First-principles data

* Cd2 Mg1 O3 (space group P-3m1), +1% equibiaxial strain in (0001): PBEsol strain energy per atom 1.608 meV per atom, mean in-plane normal stress in the tension-positive convention 2.296 GPa
* chalcopyrite InGaP2: PET-OMAD-S (machine-learned potential) mean atomic volume 22.6 Å³ per atom
* Ge1 Si2 (space group Cm): PBEsol (remark: doubtful: the gap is so narrow that the bands may be inverted) directionally averaged hole effective mass (harmonic mean) 0.241 m_0
* strontium zirconium trioxide (space group P4mm): PBEsol E_form -3.34 eV atom⁻¹; vs experiment: SrZrO3 (Pnma): formation enthalpy = -422.6 kcal/mol, or -3.665 eV/atom (298 K)
* S8 Ta1 W3 (space group Pmm2), -2% equibiaxial strain in (010): GFN1-xTB (tight binding) mean atomic volume 16.3 Å³ per atom
* Au3 S2 Ta1 Te2 (space group Cmm2), -1.6% equibiaxial strain in (010): HSE06@PBE calculated smallest direct gap 1.907 eV
* C1 N1 Ta1 Ti1 (space group P4/mmm): r²SCAN D(E) averaged from about 0.2 eV below to about 0.2 eV above EF 0.359 states/eV per atom, mean Fermi velocity ⟨vF⟩ 7.789 10⁵ m/s
* silver(I) metaphosphate (space group R3m): SevenNet-l3i5 (machine-learned potential) lowest optical-branch frequency at the BZ center (negative for an imaginary mode) -143.3 1/cm